IrCu2 [C2/m]
functional: DFT-r2SCAN
average Bader volume of Ir: 15.7 Å^3
average Bader volume of Cu: 11.0 Å^3